Calculated properties

| crystal | symmetry | system | functional | remark | result |
|---|---|---|---|---|---|
| tetragonal SnSi$_{2}$Ge$_{3}$ | No. 115 | carbon-for-germanium substitution (site 2 of 4), substitution level 1/12 | TM | doubtful: it includes the strain energy of another functional's geometry | ΔE$_{sub}$ 1.56 eV |
| tetragonal NaTlO$_{2}$ | No. 141 | (101)-oriented surface, 12.8 Å thin film | PBEsol | - | electron affinity (EA) 3.82 eV |
| rhombohedral TiSTe | No. 166 | - | LDA | - | density of states within about 0.2 eV of the Fermi energy 0.452 states/eV per atom |
| IrRuO4 | P21/c | - | LDA | doubtful: it includes the strain energy of another functional's geometry | heat of formation -1.36 eV atom⁻¹ |
| monoclinic Rb$_{2}$Na$_{2}$Cu$_{2}$SbP | No. 6 | - | MACE-MPA-0 (machine-learned potential) | doubtful: the cell and its end members may not have kept one structure | RbNaCuP–RbNaCuSb mixing energy (P21/m endmembers as reference) 13.21 meV/atom |
| tetragonal BeSnSb$_{2}$ | No. 122 | (110)-oriented surface, 14.9 Å thin film | GW (G0W0 from r²SCAN) | - | computed lowest direct bandgap 0.943 eV |
| tetragonal Hf$_{2}$PtSi$_{2}$ | No. 127 | (100)-oriented surface, 6.3 Å thin film | r2SCAN | - | electron affinity (EA) 3.69 eV |
| tetragonal CaNiPN | No. 129 | (100)-oriented surface, 7.2 Å thin film | HSE06 | - | density of states within about 0.2 eV of the Fermi energy 0.305 states/eV per atom |